Simulation summary

Task: estimate the r2SCAN result for the 12 O atoms (those within 4 Å of the defect) at an O vacancy holding one H (charge +1; as H on metal; the missing O was bonded to 1 Ga and 2 Zn; nearest metals Ga at 1.7 Å, Zn at 2.0 Å, Ga at 3.0 Å, Zn at 3.1 Å and Ga at 3.7 Å) in amorphous InGaZnO4 of low density (5.53 g/cm³) (remark: not checked against measurements; a learned potential made the glass; without the cell's charged background, about 0.2 eV higher per unit of positive charge).
Answer: average initial-state O 1s BE shift vs. the same atoms in the defect-free cell 0.09 eV